Calculated properties

According to HSE06, La on Hf's site next to Ta on Hf's site in HfZrO4 in Pc (polar orthorhombic phase, Hf and Zr in alternate (001) planes, charge -1, spin 1/2, about C1 symmetry, nucleus: O with 1 Ta at 2.14 Å, 2 Zr at 2.15 to 2.26 Å and 1 Hf at 2.26 Å, 2.14 Å from the atom with the most spin) has an isotropic ¹⁷O hyperfine coupling a of 1.83 MHz, an axial ¹⁷O hyperfine coupling b (A∥ = a + 2b) of -3.92 MHz, a quadrupole coupling eQVzz/h of ¹⁷O of 0.92 MHz, a field-gradient asymmetry η of 0.78, a net spin on the atom (in its Voronoi cell) of 0.043 electrons and a net p spin on the atom (in its PAW sphere) of 0.007 electrons.

At the DD-PBE0 on HSE06 geometries level, a complex of a magnesium dopant on a hafnium site and a tantalum dopant on a hafnium site in baddeleyite-type HfO2 (charge -2, spin 1/2, about C1 symmetry, nucleus: O with 1 Hf at 1.97 Å, 1 Ta at 1.99 Å and 1 Mg at 2.15 Å, 1.99 Å from the atom with the most spin) shows an isotropic ¹⁷O hyperfine coupling a of 4.99 MHz, an axial ¹⁷O hyperfine coupling b (A∥ = a + 2b) of -3.71 MHz, a quadrupole coupling eQVzz/h of ¹⁷O of -1.77 MHz and a net spin on the atom (in its Voronoi cell) of 0.040 electrons.